Simulation summary

When Lu$_{6}$O$_{12}$W [R-3] is calculated with DD-r²SCANH with spin-orbit coupling, the calculated band gap is 5.01 eV.

We ran r²SCAN on the (201) Sb$_{3}$SeY$_{4}$ surface [Cmmm] and found that its vacuum work function is 3.45 eV.

When Pr2GaAl2Ge [Pmm2] is calculated with r²SCAN+rVV10, the cell volume per atom is 23.1 A^3/atom.

We ran r²SCAN+rVV10 on LaAgZnAs2 [P3m1] and found that its cell volume per atom is 22.5 A^3/atom.

When sulvanite-type Cu$_{3}$TaTe$_{4}$ is calculated with r²SCAN, the crystallographic density D$_{x}$ is 6.92 g/cm3, the E$_{hull}$ (compound itself excluded from the hull) is -92 meV/atom and the cohesive energy is 3.91 eV/atom.

When GeLi$_{2}$PbS$_{4}$ [I-42m] is calculated with HSE06, the net magnetic moment μ is 0.00 Bohr magnetons per atom.

We ran r²SCAN+rVV10 on La$_{10}$Te$_{19}$ [P4$_{2}$/n] and found that its formation energy is -1.69 eV/atom.

When Ca$_{3}$Ga$_{2}$S$_{6}$ [R-3m] is calculated with DD-RSH-CAM with spin-orbit coupling, the calculated energy by which the lowest direct gap exceeds the band gap with the DD-RSH-CAM functional is 0.00 eV.

When BaO$_{3}$Sn [R-3] is calculated with DD-RSH-CAM with spin-orbit coupling, the calculated energy by which the lowest direct gap exceeds the band gap with the DD-RSH-CAM functional is 0.36 eV.

We ran r²SCAN on Pd2Au7 [P-31m] and found that its bulk modulus K is 161 GPa.

When Ba$_{4}$CeO$_{6}$ [R-3c] is calculated with HSE06, the calculated smallest direct gap is 4.18 eV and the calculated energy gap including spin-orbit interaction is 4.10 eV.

We ran r²SCAN on AgIn [Pnma] and found that its shear modulus of elasticity is 16 GPa and its elastic modulus is 45 GPa.

We ran r²SCAN+rVV10 on the (120) Bi$_{3}$Te surface [Pmm2] and found that its surface formation energy is 0.33 J/m^2.

When the (110) surface of BiMg2O4 [Fd-3m] is calculated with r²SCAN, the surface formation energy is 1.10 J/m^2.

When the (110) surface of Gd3FeO6 [Cmc21] is calculated with HSE06, as a correction to r²SCAN, the electron affinity (EA) from the HSE06 hybrid functional is 1.57 eV and the ionization energy (HSE06) is 5.92 eV.

When Hf$_{7}$O$_{16}$Sn [P1] is calculated with r²SCAN, the net magnetic moment μ is 0.00 Bohr magnetons per atom.